Simulation summary

Task: estimate the Stillinger-Weber (force field) result for a sheet of MoTe<sub>2</sub> (remark: without LO-TO splitting).
Answer: top zone-centre optical mode 331 cm⁻¹

Task: estimate the PBEsol result for monoclinic GeSi<sub>2</sub> (space group C2/m) (+1.2% [100] uniaxial strain) (remark: without LO-TO splitting).
Answer: top zone-centre optical mode 492 cm⁻¹

Task: estimate the PBE result for rhombohedral LiCuBi<sub>2</sub>S<sub>6</sub> (space group R3) (remark: without LO-TO splitting).
Answer: top zone-centre optical mode 303 cm⁻¹

Task: estimate the PET-OMat-S (machine-learned potential) result for tetragonal MnFe<sub>2</sub>Ni (space group P4mm) (remark: without LO-TO splitting).
Answer: top zone-centre optical mode 267 cm⁻¹